* CoCu2(001) slab (P2/m), 12.3 Å film: HSE06 mean density of states in a window of roughly ±0.2 eV centred on EF 0.283 states/eV per atom, spin polarization ratio near the Fermi energy -26.18 %, highest spin moment of any atom 2.190 μB
* BaNi2Si, (100)-oriented film, about 10 Å thick, with La for the outermost Ba: r²SCAN work function Φ 3.37 eV
* Co2NiAg (P4mm): MACE-MPA-0 (machine-learned potential) single-crystal elastic constant C44 80.96 GPa, isotropic Poisson ratio (VRH) 0.308, polycrystalline P-wave velocity 5.091 km s⁻¹, transverse sound velocity vt of the polycrystalline aggregate 2.683 km s⁻¹, ΘD (elastic) 381.6 K
* tristrontium silicate (Sr3SiO5) (I4/mcm): HSE06 theoretical width of the largest electronic gap close to EF 5.557 eV, theoretical energy gap between occupied and unoccupied states 5.557 eV
* Cd5HgS4Te2 (P1): r²SCAN lattice parameter a 4.322 Å, lattice parameter b 7.496 Å, lattice parameter c 11.41 Å
* Ge3Sn3Si2 (Cm): rSCAN (remark: doubtful: it includes the strain energy of another functional's geometry) excess enthalpy over a mechanical mixture of I-42m Ge3Si5 and I-42m Ge3Sn5 41.60 meV per atom
* InRhF6 (R-3), Ni-for-Rh substitution (Ni_Rh), 1 in 4: WC (remark: doubtful) cell spin magnetic moment 3 μB
* RuRh2 (P-3m1), (11-20) surface, 6.7 Å film: MS-PBEl work function Φ 4.28 eV
* In3GaSe2S2 (Cm), neutral S interstitial, 24-atom cell, from the pure elements: rVV10 formation energy E_f 0.95 eV
* W2Mo (I4/mmm): r²SCAN cell volume per atom 15.8 Å³ per atom
* scheelite-type hafnium germanate, Ir-for-Ge substitution (Ir_Ge), 12.5% Ir: r²SCAN (remark: doubtful) theoretical width of the largest electronic gap close to EF 1.261 eV
* GaAl2AsSb2 (P3m1), S-for-As substitution (S_As) (next to 4 Al), 1 in 8: r²SCAN (remark: doubtful) cell spin magnetic moment 0.332 μB, highest spin moment of any atom 0.018 μB
* vanadium dioxide (VO2) (P-1), (010) facet, 15.0 Å film: PBEsol magnetic moment per atom 0.33 Bohr magnetons per atom
* Fe5Rh (P-3m1), neutral Rh vacancy (V_Rh), 36-atom cell: PBEsol average outward breathing displacement of the defect's nearest neighbours -0.124 Å, maximum host-atom displacement 0.124 Å
* YbAgBi(11-20) slab (P6_3mc), 9.6 Å film: r²SCAN (remark: doubtful) theoretical band-gap energy 0.00 eV
* CuIn5 (I4/mcm): GAM (remark: doubtful: it includes the strain energy of another functional's geometry) ΔEf 0.14 eV per atom
* LiMoS2 (P-1), neutral Mo-on-Li antisite (site 1 of 2), 32-atom cell: r²SCAN cell spin magnetic moment 1 μB, highest spin moment of any atom 0.717 μB
* stannite-type Cu2CdSiTe4: GW (G₀W₀@r2SCAN) theoretical width of the largest electronic gap close to EF 0.844 eV, theoretical energy gap between occupied and unoccupied states 0.844 eV
* cubic spinel cadmium indate, Mg-for-In substitution (Mg_In), 6.25% Mg: r²SCAN cell spin magnetic moment 1 μB, highest spin moment of any atom 0.076 μB
* NiCu6Zn (P4/mmm), neutral interstitial H (H_i), 32-atom cell, from the pure elements: BEEF-vdW (remark: doubtful: it includes the strain energy of another functional's geometry) formation energy E_f 0.70 eV
* RuRhAl2 (Fm-3m), Ir substituting for Rh, 1 in 8: PBEsol substitutional energy 0.24 eV
* neptunium monotelluride (NpTe) (Fm-3m): PBEsol (remark: doubtful) ΔEf -0.32 eV per atom
* Al5Sb3Te3 (Pmm2), neutral Te-on-Sb antisite (site 2 of 2), 44-atom cell, from the pure elements: MACE-MPA-0+D3(BJ) (machine-learned potential) formation energy E_f -0.23 eV
* ScNi5 (Cmmm): PBEsol volumetric mass density 7.597 g/cc, mean NN distance 2.410 Å, mean bond length at the Sc site for 18-fold coordination 2.931 Å